Formula  Space group  Theory  Remark  Formation energy referenced to the C222 phases of Cs₂Li₂ZrSe₄ and K₂Li₂ZrSe₄ [meV per atom]
ZrLi₂KCsSe₄  P2  AM05  doubtful: it includes the strain energy of another functional's geometry  1.374